ThSnTe3 (No. 62) by r²SCAN+rVV10 => E_f -0.95 eV per atom
(001) Pb5O4I2 surface (No. 12) by r²SCAN+rVV10 => ionization potential (IP) 5.20 eV
NiAs-type vanadium phosphide, spin-unpolarized by r²SCAN => calculated density 5.12 g cm⁻³, cohesive energy of the solid 4.92 eV per atom, total DOS at the Fermi energy 0.606 per eV per atom; vs expt.: VP (P63/mmc): density = 5 g/cm³ (X-ray)
LiMgFe4P4 (No. 65) by GGA-PBE => calculated density 4.88 g cm⁻³, decomposition energy ΔEd (compound minus competing phases) 19 meV/atom, cohesive energy of the solid 4.29 eV per atom, total DOS at the Fermi energy 0.76 per eV per atom
PaBO4 (No. 141) by r²SCAN => electronic part of the relative permittivity at the r²SCAN level 5.05
(001) LuOs2As2 surface (No. 139), same facet, different termination by r²SCAN+rVV10 => surface energy 1.04 J/m2
tetragonal CsPb2Br5 by r²SCAN+rVV10 => E_f -1.34 eV per atom
threefold vacancy beside La in HfO2 at Δμ(O) = −4.4 eV by VASP (HSE06 single points, Freysoldt) => thermal ionization energy of the first trapped electron 1.97 eV, relaxation energy for the first trapped electron 1.05 eV, EB 1.15 eV